Computed values

Cs3Sb7 (R3m)
functional: r2SCAN+rVV10
formation energy per atom: -0.30 eV per atom